Relaxed structures from a DFT study of these cases:
- an O vacancy with added H near the interface of monoclinic HfO2(001) on amorphous SiO2
- an O vacancy near the interface of monoclinic HfO2(001) on amorphous SiO2

They can include metastable forms and reference structures, such as a clean host or a free molecule. Learned potentials proposed many of the starting structures, and made any amorphous part.

A periodic cell (Hf50O177Si39, charge +2), relaxed in HSE06:
266
Lattice="11.4649 0 0 0.1224 11.5557 0 0 0 26.6217" pbc="T T T"
O 10.488 1.843 0.113
O 0.529 4.091 0.055
O 2.881 8.657 0.089
O 7.946 8.846 0.113
O 3.447 11.338 0.108
O 1.195 6.748 0.229
O 6.144 4.163 0.326
O 2.782 2.31 0.526
O 9.624 5.305 0.531
O 0.591 9.313 0.515
O 7.45 0.279 0.617
Hf 5.689 11.411 0.649
O 5.475 7.038 0.734
Hf 3.567 6.797 0.906
Hf 10.001 9.02 0.967
Hf 0.779 2.244 1.216
Hf 7.75 4.499 1.255
Hf 9.119 0.795 1.399
Hf 4.707 3.203 1.383
Hf 2.397 10.106 1.547
Hf 0.121 5.597 1.576
Hf 6.821 8.014 1.674
O 1.186 0.323 1.795
O 8.298 2.693 1.835
O 3.611 4.933 1.777
O 5.855 9.755 1.91
O 10.624 7.362 2.027
O 5.457 1.469 2.379
O 10.117 10.703 2.416
O 0.895 3.787 2.548
O 7.737 6.18 2.481
O 3.269 8.363 2.574
O 10.813 1.756 2.748
O 8.609 8.676 2.746
O 6.296 4.037 2.842
O 3.835 10.966 2.806
O 1.636 6.272 2.861
O 3.519 2.86 3.228
O 10.305 5.117 3.235
O 8.117 0.552 3.286
O 1.23 9.739 3.277
O 5.858 7.581 3.479
Hf 0.201 0.001 3.644
Hf 7.13 2.292 3.674
Hf 2.613 4.63 3.686
Hf 9.488 6.969 3.711
Hf 4.82 9.352 3.741
Hf 3.959 1.064 4.02
Hf 10.845 3.36 4.143
Hf 1.752 7.94 4.121
Hf 8.653 10.309 4.099
Hf 6.305 5.707 4.168
O 1.923 0.791 4.43
O 8.842 3.036 4.529
O 4.313 5.39 4.512
O 6.648 9.995 4.512
O 11.212 7.562 4.595
O 5.846 1.318 5.051
O 1.285 3.641 5.112
O 8.2 5.931 5.145
O 10.526 10.55 5.066
O 3.622 8.257 5.173
O 11.133 1.459 5.351
O 6.589 3.79 5.399
O 2.056 6.08 5.441
O 8.944 8.382 5.424
O 4.368 10.723 5.365
O 3.58 2.071 5.903
O 1.347 8.986 5.932
O 8.266 11.33 5.933
O 10.485 4.395 5.967
O 5.947 6.657 6.05
Hf 1.582 1.741 6.269
Hf 8.474 4.067 6.326
Hf 10.85 8.625 6.348
Hf 6.274 10.973 6.295
Hf 3.922 6.377 6.369
Hf 9.897 0.406 6.702
Hf 5.299 2.77 6.698
Hf 3.09 9.667 6.74
Hf 0.766 5.062 6.773
Hf 7.69 7.355 6.807
O 2.126 11.455 7.072
O 8.967 2.231 7.155
O 4.379 4.568 7.18
O 6.786 9.176 7.227
O 11.296 6.853 7.267
O 6.189 1.078 7.679
O 1.64 3.365 7.728
O 10.847 10.284 7.668
O 8.561 5.664 7.807
O 3.991 7.978 7.794
O 4.78 10.525 7.934
O 0.084 1.287 7.959
O 7.014 3.641 7.996
O 2.429 5.934 8.065
O 9.342 8.178 8.128
O 4.242 2.447 8.525
O 1.98 9.299 8.525
O 8.748 0.032 8.566
O 11.132 4.692 8.632
O 6.611 7.013 8.688
Hf 7.901 1.879 8.854
Hf 5.638 8.8 8.947
Hf 1.046 11.103 8.873
Hf 3.32 4.228 8.972
Hf 10.245 6.482 9.06
Hf 4.628 0.623 9.251
Hf 0.181 2.878 9.36
Hf 7.084 5.203 9.423
Hf 9.323 9.812 9.403
Hf 2.463 7.561 9.454
O 2.677 0.251 9.684
O 9.643 2.399 9.872
O 5.112 4.857 9.932
O 0.49 7.129 9.964
O 7.359 9.358 10.009
O 11.178 10.123 10.22
O 6.565 0.814 10.265
O 2.026 3.171 10.316
O 4.395 7.751 10.419
O 7.355 3.261 10.511
O 8.942 5.355 10.469
O 5.078 10.267 10.486
O 0.447 0.968 10.552
O 2.843 5.605 10.642
O 9.637 7.86 10.902
O 4.333 1.641 11.057
O 2.078 8.868 11.135
O 11.262 3.86 11.256
O 8.912 10.869 11.254
Hf 2.313 1.197 11.535
Hf 6.936 10.746 11.455
Hf 9.266 3.522 11.562
O 6.716 6.223 11.559
Hf 4.698 5.953 11.655
Hf 6.102 2.313 11.803
Hf 0.125 8.227 11.781
Hf 3.814 9.462 11.904
Hf 10.744 11.505 11.855
Hf 1.595 4.567 12.026
Hf 8.602 6.702 12.311
O 3.141 11.185 12.401
O 5.004 3.852 12.581
O 1.484 6.854 12.578
O 11.003 9.821 12.743
O 7.174 0.778 12.85
O 9.621 1.654 12.797
O 2.555 2.866 12.839
O 7.647 3.143 13.031
O 4.004 7.726 13.019
O 0.728 0.623 13.093
O 9.396 4.943 13.09
O 5.617 10.432 13.06
O 3.303 5.401 13.276
O 10.567 7.002 13.262
O 4.775 1.541 13.61
Si 3.985 3.035 13.595
Si 2.724 6.881 13.617
Si 8.235 1.766 13.663
O 0.531 4.688 13.665
Si 10.683 5.51 13.988
O 8.011 7.294 14.102
O 1.635 9.806 14.236
Si 5.224 11.544 14.223
Si 0.911 11.292 14.443
O 3.819 3.447 15.092
O 2.286 7.402 15.079
O 4.043 10.88 15.058
O 10.882 11.096 15.074
O 8.19 1.73 15.272
O 6.208 0.234 15.351
O 10.436 5.261 15.55
Si 1.615 8.811 15.539
O 8.984 9.253 15.498
O 1.685 0.441 15.601
Si 8.23 7.812 15.633
O 11.528 8.691 15.932
Si 10.387 9.854 16.01
Si 6.884 1.39 16.247
O 6.786 7.928 16.316
Si 2.998 11.105 16.266
O 5.964 2.724 16.411
Si 4.571 3.571 16.51
O 4.744 5.155 16.728
O 9.054 6.929 16.736
O 2.448 9.622 16.672
Si 10.242 5.873 17.041
O 3.507 0.347 17.497
O 0.131 6.606 17.528
O 10.249 10.373 17.506
O 3.522 2.986 17.567
O 4.601 7.703 17.577
O 7.186 0.779 17.7
Si 6.106 8.311 17.727
Si 4.191 6.16 17.885
O 6.327 9.895 17.86
O 2.607 6.044 18.07
O 9.96 4.761 18.213
Si 3.091 1.661 18.37
O 1.514 1.604 18.659
Si 1.19 6.41 18.736
Si 7.022 11.074 18.722
O 6.688 7.64 19.095
Si 10.06 10.606 19.086
O 4.968 5.66 19.205
O 8.461 10.688 19.363
O 10.715 0.397 19.48
O 1.327 7.754 19.597
O 3.972 1.691 19.697
Si 10.704 4.408 19.655
O 0.637 5.224 19.675
Si 0.394 1.471 19.832
O 11.064 2.864 19.893
O 10.743 9.393 19.911
O 5.94 11.363 19.877
Si 6.149 6.412 20.004
O 7.38 5.428 20.293
Si 0.725 8.937 20.491
O 1.807 10.151 20.456
Si 4.819 0.765 20.703
O 9.794 4.841 20.918
O 1.19 1.031 21.196
O 5.466 6.816 21.427
O 5.838 1.704 21.514
Si 8.324 5 21.534
Si 2.187 11.257 21.591
O 3.797 11.543 21.578
O 5.231 4.194 21.97
O 0.55 8.489 22.042
O 7.75 3.586 22.139
Si 6.249 2.996 22.363
Si 5.037 5.705 22.526
O 8.294 6.185 22.663
O 1.692 10.626 23.023
O 3.545 5.821 23.077
Si 0.741 9.337 23.403
O 5.995 5.86 23.821
O 6.054 2.477 23.897
Si 7.399 6.607 23.961
O 10.77 9.801 23.965
O 7.139 8.171 24.244
O 10.141 0.697 24.34
O 11.238 2.987 24.422
O 1.711 4.68 24.36
Si 3.224 5.176 24.532
O 8.279 10.424 24.508
O 3.524 1.437 24.595
O 1.334 8.413 24.594
O 10.716 5.504 24.767
Si 9.809 10.766 24.804
Si 4.805 2.436 24.892
O 4.14 3.894 24.936
Si 0.337 4.361 25.061
Si 11.091 1.618 25.212
O 8.146 6.025 25.284
Si 7.283 9.408 25.286
O 1.127 1.096 25.706
O 3.452 6.225 25.685
O 5.948 10.182 25.723
Si 9.677 6.208 25.771
Si 2.766 1.108 25.988
O 10.145 7.708 26.031
Si 1.383 8.223 26.188
O 5.203 1.835 26.372
O 9.969 10.768 26.429

A periodic cell (Hf50O177Si39, charge +1, net moment 1 μB), relaxed in HSE06:
266
Lattice="11.4649 0 0 0.1224 11.5557 0 0 0 26.6217" pbc="T T T"
O 10.493 1.837 0.114
O 0.527 4.087 0.058
O 2.879 8.653 0.091
O 7.941 8.841 0.109
O 3.451 11.334 0.105
O 1.186 6.745 0.221
O 6.153 4.16 0.324
O 2.783 2.307 0.525
O 9.626 5.303 0.525
O 0.59 9.312 0.516
O 7.454 0.268 0.624
O 5.463 7.029 0.749
Hf 5.69 11.41 0.667
Hf 3.555 6.792 0.93
Hf 9.999 9.018 0.971
Hf 0.782 2.238 1.223
Hf 7.756 4.493 1.258
Hf 9.122 0.793 1.409
Hf 4.718 3.2 1.393
Hf 0.124 5.593 1.582
Hf 2.401 10.104 1.553
Hf 6.82 8.005 1.677
O 1.191 0.32 1.791
O 8.306 2.689 1.831
O 3.614 4.919 1.772
O 5.851 9.743 1.9
O 10.624 7.358 2.017
O 5.464 1.459 2.375
O 10.123 10.697 2.41
O 0.901 3.783 2.548
O 7.739 6.175 2.475
O 3.276 8.36 2.572
O 10.818 1.751 2.748
O 8.612 8.674 2.732
O 6.3 4.027 2.84
O 1.655 6.271 2.843
O 3.844 10.964 2.801
O 3.531 2.857 3.231
O 10.313 5.116 3.232
O 8.133 0.556 3.291
O 1.239 9.739 3.276
O 5.874 7.582 3.488
Hf 0.208 0.001 3.653
Hf 7.137 2.291 3.687
Hf 2.615 4.624 3.693
Hf 9.489 6.969 3.711
Hf 4.828 9.351 3.747
Hf 3.964 1.059 4.03
Hf 1.761 7.936 4.128
Hf 8.66 10.304 4.102
Hf 10.851 3.357 4.154
Hf 6.309 5.697 4.175
O 1.93 0.79 4.425
O 8.849 3.036 4.523
O 4.316 5.389 4.498
O 6.651 10.019 4.483
O 11.219 7.561 4.58
O 5.854 1.317 5.049
O 1.295 3.639 5.11
O 8.208 5.931 5.132
O 10.536 10.553 5.06
O 3.633 8.253 5.167
O 11.143 1.465 5.348
O 6.597 3.782 5.399
O 2.061 6.077 5.43
O 8.948 8.383 5.394
O 4.373 10.721 5.362
O 3.587 2.058 5.905
O 1.356 8.978 5.927
O 8.275 11.309 5.936
O 10.491 4.388 5.965
O 5.951 6.616 6.053
Hf 1.588 1.74 6.281
Hf 8.477 4.058 6.341
Hf 10.851 8.623 6.343
Hf 6.278 10.964 6.298
Hf 3.925 6.363 6.375
Hf 9.901 0.416 6.713
Hf 5.308 2.757 6.715
Hf 3.099 9.659 6.745
Hf 0.769 5.062 6.783
Hf 7.694 7.349 6.795
O 6.737 9.139 7.149
O 2.134 11.45 7.06
O 8.965 2.233 7.151
O 4.369 4.545 7.163
O 11.307 6.854 7.249
O 6.201 1.058 7.677
O 1.642 3.359 7.725
O 10.866 10.28 7.659
O 8.565 5.656 7.789
O 3.994 7.964 7.779
O 4.784 10.518 7.943
O 0.094 1.289 7.958
O 7.015 3.629 8.002
O 2.439 5.921 8.056
O 9.351 8.186 8.068
O 8.805 0.066 8.548
O 4.261 2.431 8.537
O 1.997 9.299 8.518
O 11.14 4.703 8.627
O 6.642 7.023 8.683
Hf 7.904 1.871 8.891
Hf 5.654 8.798 8.944
Hf 1.077 11.11 8.876
Hf 3.319 4.21 8.977
Hf 10.237 6.5 9.058
Hf 4.684 0.604 9.281
Hf 0.162 2.887 9.374
Hf 7.085 5.203 9.427
Hf 9.368 9.823 9.37
Hf 2.478 7.555 9.452
O 2.703 0.242 9.684
O 7.389 9.47 9.819
O 9.631 2.432 9.882
O 5.097 4.881 9.893
O 0.505 7.123 9.94
O 11.233 10.128 10.215
O 6.591 0.806 10.277
O 2.015 3.174 10.317
O 8.939 5.399 10.441
O 4.405 7.738 10.401
O 0.462 0.981 10.548
O 7.339 3.282 10.534
O 5.131 10.234 10.517
O 2.831 5.596 10.646
O 9.658 7.914 10.796
O 4.328 1.634 11.063
O 2.104 8.848 11.125
O 8.952 10.896 11.198
O 11.244 3.87 11.255
Hf 2.325 1.194 11.533
O 6.705 6.183 11.534
Hf 9.227 3.593 11.585
Hf 4.694 5.927 11.646
Hf 7.021 10.545 11.552
Hf 0.13 8.252 11.738
Hf 6.126 2.221 11.807
Hf 10.757 11.525 11.843
Hf 3.848 9.45 11.908
Hf 1.565 4.572 12.035
Hf 8.495 6.908 12.295
O 3.109 11.158 12.38
O 5.013 3.845 12.53
O 1.467 6.861 12.579
O 11.018 9.837 12.728
O 9.641 1.652 12.8
O 2.55 2.872 12.845
O 7.209 0.693 12.876
O 7.637 3.086 13.044
O 4.002 7.698 13.011
O 0.727 0.638 13.113
O 9.313 5.007 13.068
O 5.557 10.447 13.093
O 10.516 7.06 13.187
O 3.28 5.382 13.281
O 4.786 1.557 13.601
Si 3.998 3.063 13.563
O 0.452 4.736 13.64
Si 2.712 6.873 13.607
Si 8.255 1.715 13.66
Si 10.599 5.573 13.937
Si 5.075 0.009 14.236
O 8.024 7.18 14.206
O 1.624 9.817 14.251
Si 0.88 11.292 14.45
O 3.867 3.467 15.07
O 2.285 7.404 15.073
O 3.994 10.944 15.074
O 10.844 11.077 15.065
O 8.203 1.695 15.277
O 6.171 0.247 15.379
O 10.39 5.356 15.519
Si 1.606 8.807 15.535
O 8.963 9.223 15.53
O 1.615 0.432 15.65
Si 8.217 7.777 15.69
O 11.518 8.678 15.93
Si 10.37 9.835 16.008
Si 6.892 1.392 16.246
Si 2.952 11.111 16.285
O 5.993 2.741 16.427
O 6.765 7.917 16.356
Si 4.594 3.577 16.497
O 4.752 5.16 16.745
O 2.436 9.611 16.679
O 9.03 6.946 16.847
Si 10.233 5.885 17.042
O 3.461 0.332 17.533
O 3.533 2.976 17.539
O 0.134 6.598 17.533
O 10.253 10.363 17.507
O 4.58 7.71 17.61
O 7.195 0.784 17.706
Si 6.085 8.321 17.753
Si 4.186 6.158 17.898
O 6.313 9.904 17.877
O 2.603 6.026 18.082
O 9.975 4.741 18.197
Si 3.086 1.676 18.369
O 1.509 1.656 18.674
Si 1.187 6.401 18.74
Si 7.025 11.083 18.724
O 6.663 7.664 19.131
Si 10.062 10.604 19.081
O 4.956 5.664 19.225
O 8.464 10.691 19.366
O 10.723 0.395 19.47
Si 10.696 4.406 19.65
O 1.325 7.746 19.603
O 3.973 1.712 19.696
O 0.632 5.217 19.683
Si 0.387 1.48 19.835
O 11.039 2.861 19.917
O 10.745 9.396 19.917
O 5.946 11.381 19.882
Si 6.131 6.422 20.022
O 7.364 5.437 20.3
Si 0.727 8.934 20.491
O 1.81 10.148 20.453
Si 4.817 0.781 20.699
O 9.781 4.855 20.906
O 1.184 1.028 21.195
O 5.454 6.824 21.448
O 5.831 1.716 21.519
Si 8.316 5.01 21.533
Si 2.186 11.257 21.587
O 3.794 11.552 21.568
O 5.224 4.2 21.982
O 0.555 8.487 22.043
O 7.745 3.596 22.141
Si 6.246 3.005 22.372
Si 5.03 5.71 22.544
O 8.288 6.196 22.662
O 1.696 10.625 23.02
O 3.54 5.827 23.095
Si 0.743 9.338 23.404
O 5.997 5.86 23.832
O 6.058 2.482 23.903
Si 7.397 6.615 23.965
O 10.77 9.804 23.954
O 7.13 8.177 24.244
O 10.142 0.696 24.339
O 11.236 2.983 24.425
O 1.711 4.672 24.365
Si 3.22 5.175 24.549
O 8.28 10.422 24.503
O 3.53 1.437 24.597
O 1.335 8.417 24.596
O 10.717 5.501 24.764
Si 9.81 10.764 24.804
Si 4.808 2.437 24.901
O 4.143 3.895 24.937
Si 0.335 4.357 25.067
Si 11.095 1.613 25.215
O 8.151 6.03 25.28
Si 7.28 9.413 25.29
O 1.131 1.088 25.697
O 3.447 6.222 25.701
O 5.948 10.193 25.72
Si 9.681 6.211 25.771
Si 2.769 1.105 25.989
O 10.144 7.713 26.021
Si 1.381 8.222 26.191
O 5.208 1.835 26.375
O 9.972 10.762 26.424

A periodic cell (Hf50O177Si39), relaxed in HSE06:
266
Lattice="11.4649 0 0 0.1224 11.5557 0 0 0 26.6217" pbc="T T T"
O 10.494 1.837 0.123
O 0.532 4.088 0.066
O 2.878 8.656 0.092
O 7.94 8.833 0.113
O 3.455 11.333 0.116
O 1.2 6.741 0.231
O 6.154 4.162 0.333
O 2.78 2.307 0.529
O 9.618 5.3 0.524
O 0.586 9.306 0.524
O 7.457 0.27 0.621
O 5.465 7.035 0.748
Hf 5.693 11.409 0.67
Hf 3.558 6.791 0.919
Hf 9.994 9.016 0.982
Hf 0.78 2.236 1.238
Hf 7.754 4.495 1.274
Hf 9.119 0.795 1.422
Hf 4.715 3.201 1.401
Hf 0.12 5.593 1.595
Hf 2.397 10.1 1.569
Hf 6.814 8.008 1.692
O 1.189 0.32 1.8
O 8.306 2.691 1.842
O 3.608 4.925 1.768
O 5.843 9.749 1.902
O 10.621 7.357 2.023
O 5.456 1.456 2.376
O 10.117 10.697 2.415
O 7.731 6.178 2.481
O 0.893 3.783 2.554
O 3.269 8.354 2.577
O 8.608 8.675 2.739
O 10.814 1.748 2.757
O 3.832 10.961 2.816
O 6.294 4.025 2.851
O 1.637 6.268 2.863
O 3.526 2.862 3.23
O 10.3 5.116 3.231
O 8.124 0.558 3.292
O 1.231 9.74 3.286
O 5.869 7.588 3.497
Hf 0.201 0.004 3.673
Hf 7.134 2.294 3.705
Hf 2.611 4.63 3.708
Hf 9.485 6.974 3.728
Hf 4.821 9.356 3.765
Hf 3.953 1.064 4.041
Hf 1.755 7.939 4.15
Hf 8.651 10.309 4.12
Hf 10.846 3.361 4.167
Hf 6.304 5.701 4.192
O 1.92 0.796 4.431
O 8.844 3.027 4.54
O 4.309 5.399 4.502
O 6.639 10.033 4.487
O 11.212 7.562 4.598
O 5.844 1.327 5.056
O 1.289 3.653 5.106
O 8.202 5.945 5.133
O 10.526 10.568 5.069
O 3.627 8.266 5.178
O 11.138 1.481 5.365
O 6.596 3.791 5.41
O 2.061 6.092 5.448
O 8.944 8.399 5.4
O 4.365 10.732 5.375
O 3.577 2.066 5.899
O 1.349 8.991 5.941
O 8.259 11.331 5.935
O 10.482 4.407 5.958
O 5.943 6.618 6.062
Hf 1.58 1.75 6.299
Hf 6.264 10.982 6.317
Hf 8.473 4.054 6.365
Hf 3.92 6.371 6.4
Hf 10.842 8.637 6.369
Hf 9.874 0.442 6.743
Hf 5.293 2.766 6.729
Hf 0.757 5.075 6.797
Hf 7.687 7.362 6.811
Hf 3.093 9.67 6.77
O 6.718 9.152 7.132
O 2.126 11.462 7.076
O 8.96 2.259 7.198
O 4.344 4.546 7.157
O 11.323 6.88 7.278
O 6.182 1.067 7.7
O 1.622 3.367 7.708
O 10.849 10.299 7.672
O 8.556 5.663 7.78
O 3.984 7.973 7.79
O 0.076 1.291 7.977
O 7 3.628 8.017
O 4.771 10.539 7.961
O 2.435 5.919 8.089
O 9.348 8.196 8.071
O 8.775 0.092 8.543
O 4.234 2.443 8.52
O 1.989 9.31 8.545
O 11.109 4.707 8.604
O 6.655 7.05 8.689
Hf 1.084 11.136 8.912
Hf 7.847 1.883 8.971
Hf 3.301 4.21 8.998
Hf 5.671 8.836 8.954
Hf 10.225 6.514 9.089
Hf 4.674 0.632 9.326
Hf 0.084 2.894 9.37
Hf 7.111 5.202 9.425
Hf 9.373 9.862 9.378
Hf 2.477 7.566 9.48
O 2.684 0.289 9.706
O 5.091 4.954 9.838
O 7.393 9.521 9.782
O 9.573 2.422 9.931
O 0.529 7.042 9.997
O 11.26 10.14 10.227
O 1.915 3.244 10.284
O 6.516 0.872 10.355
O 8.946 5.389 10.401
O 4.43 7.769 10.402
O 5.129 10.242 10.542
O 0.454 1.023 10.587
O 7.275 3.328 10.587
O 2.855 5.61 10.715
O 9.704 7.915 10.782
O 4.23 1.788 11.017
O 8.982 10.958 11.148
O 11.132 3.924 11.213
O 2.109 8.798 11.159
O 6.746 6.19 11.529
Hf 2.321 1.264 11.585
Hf 9.1 3.625 11.624
Hf 4.777 5.997 11.563
Hf 7.075 10.451 11.65
Hf 0.126 8.268 11.753
Hf 10.632 0.003 11.868
Hf 1.37 4.66 11.931
Hf 3.874 9.468 11.943
Hf 5.978 2.167 11.979
O 3.043 11.148 12.31
Hf 8.472 7.07 12.393
O 7.587 8.768 12.47
O 4.963 4.007 12.556
O 1.452 6.828 12.633
O 11.018 9.85 12.733
O 9.639 1.682 12.825
O 2.46 3.063 12.792
O 7.267 0.595 12.914
O 3.984 7.597 12.994
O 7.576 3.028 13.098
O 9.203 5.03 13.123
O 5.481 10.338 13.125
O 0.727 0.674 13.168
O 10.482 7.07 13.213
O 4.865 1.387 13.503
Si 3.708 3.755 13.568
O 0.347 4.727 13.602
O 3.175 5.326 13.571
Si 8.249 1.663 13.682
Si 2.68 6.882 13.665
Si 10.508 5.566 13.968
Si 5.203 11.513 14.239
O 1.611 9.837 14.288
Si 0.868 11.316 14.496
O 3.895 3.268 15.041
O 2.29 7.441 15.115
O 3.972 10.927 15.087
O 10.83 11.073 15.085
O 8.202 1.634 15.301
O 6.172 0.139 15.415
Si 8.295 7.62 15.502
O 8.962 9.168 15.462
O 10.401 5.318 15.557
Si 1.589 8.835 15.577
O 1.601 0.432 15.711
O 11.508 8.674 15.961
Si 10.324 9.804 15.99
O 6.825 7.809 16.235
Si 6.892 1.298 16.253
Si 2.957 11.106 16.305
O 5.994 2.652 16.462
Si 4.599 3.48 16.471
O 4.717 5.082 16.642
O 2.425 9.616 16.726
O 9.079 6.968 16.881
Si 10.247 5.888 17.07
O 3.527 2.944 17.537
O 0.188 6.551 17.541
O 4.658 7.621 17.545
O 10.192 10.338 17.495
O 3.487 0.304 17.56
Si 6.188 8.207 17.649
O 7.214 0.705 17.72
Si 4.232 6.084 17.834
O 6.393 9.791 17.859
O 2.656 5.991 18.099
O 9.997 4.736 18.231
Si 3.103 1.648 18.383
O 1.528 1.624 18.692
Si 1.232 6.354 18.749
Si 7.044 10.993 18.716
O 6.74 7.538 19.043
O 5.04 5.537 19.122
Si 10.061 10.56 19.072
O 8.473 10.641 19.413
O 10.737 0.349 19.463
O 1.359 7.693 19.628
O 4.002 1.695 19.705
Si 10.727 4.375 19.664
O 0.676 5.166 19.695
Si 0.394 1.438 19.837
O 11.048 2.821 19.924
Si 6.181 6.323 19.944
O 10.775 9.353 19.89
O 5.934 11.304 19.853
O 7.403 5.346 20.293
Si 0.747 8.896 20.486
O 1.834 10.108 20.456
Si 4.845 0.734 20.681
O 9.825 4.813 20.94
O 1.189 0.985 21.2
O 5.457 6.738 21.351
O 5.881 1.655 21.503
Si 8.349 4.964 21.542
Si 2.206 11.223 21.584
O 3.813 11.524 21.563
O 5.237 4.139 21.969
O 0.555 8.471 22.045
O 7.767 3.559 22.169
Si 6.266 2.951 22.363
Si 5.045 5.664 22.49
O 8.306 6.178 22.643
O 1.721 10.595 23.021
O 3.56 5.795 23.062
Si 0.75 9.323 23.403
O 6.008 5.856 23.776
O 6.054 2.435 23.895
Si 7.409 6.605 23.94
O 10.782 9.81 23.951
O 7.137 8.166 24.237
O 10.141 0.697 24.349
O 11.252 2.981 24.435
O 1.725 4.675 24.371
Si 3.241 5.174 24.532
O 8.289 10.407 24.504
O 3.522 1.434 24.605
O 1.328 8.403 24.602
O 10.729 5.499 24.771
Si 9.816 10.76 24.808
Si 4.808 2.425 24.899
O 4.162 3.892 24.921
Si 0.349 4.357 25.076
Si 11.098 1.611 25.226
O 8.157 6.02 25.256
Si 7.284 9.401 25.291
O 1.13 1.075 25.704
O 3.467 6.228 25.679
O 5.955 10.188 25.719
Si 9.68 6.205 25.77
Si 2.767 1.101 26
O 10.143 7.707 26.026
Si 1.38 8.22 26.2
O 5.207 1.836 26.377
O 9.976 10.755 26.427
